Calculated properties

Formula & Symmetry & Case & Theory & Remark & Result \\
\hline
Si0.5Ge0.5 biaxially strained to match the underlying Si(001) substrate & - & Ge atom (bonded to 1 Si at 2.41 Å and 2 Ge at 2.46 to 2.53 Å; 2.0 Å from the defect's centre; 4.8 Å into the Si0.5Ge0.5 from the interface) at a Ge vacancy (charge -1; spin moment 1 μB; 3.5 Å into the Si0.5Ge0.5 from the interface) in a stack & PBEsol ΔSCF on HSE06 geometries & atoms' shifts narrowly missed their lab check; one small model of the interface & Ge 2p chemical shift due to initial-state effects, relative to the same atom in the defect-free system -0.50 eV; ΔEB^final(Ge 2p), screening term only, vs. the same atom without the defect -0.19 eV \\
diamond-cubic germanium & #227 & Sb-O pair (Sb_Ge–O_i), at the measured lattice, charge +1, atom: Ge with 1 O at 1.79 Å, 2 Ge at 2.41 to 2.42 Å and 1 Sb at 2.60 Å, 1.8 Å from the defect & r2SCAN ΔSCF & such values missed their lab check; one k-point can split like atoms by about 0.3 eV & initial-state contribution to the Ge 2p core-level shift relative to the perfect crystal 0.44 eV; screening contribution to the Ge 2p binding-energy shift with respect to the pristine crystal 0.22 eV \\